Computed values

## GeS₂ in P4₂/nmc, vacant sulfur site
r2SCAN+rVV10 with HSE06 band edges results
FWHM at 300 K of the luminescence from hole capture by a centre of charge -1: 0.32 eV

## Bi₂Se₃ in C2/m, interstitial hydrogen
r2SCAN+rVV10 with HSE06 band edges results
(+/0) thermodynamic transition level above the valence band edge: 0.84 eV
(+/0) thermodynamic transition level below the conduction band edge: 0.00 eV